amorphous InGaZnO4 of low density (5.24 g/cm³), In atom (bonded to 4 O and 1 H; to 5 O without the defect; 2.09 Å from the defect) at interstitial H (charge -1; as H on metal; nearest metals In at 1.9 Å, In at 2.1 Å, Ga at 3.1 Å, Ga at 3.1 Å and Zn at 3.4 Å) by LAK on r²SCAN geometries (remark: such values missed their lab check, which had only other elements; a learned potential made the glass; usually not the lowest form at this charge) → ¹¹⁵In C_Q -223 MHz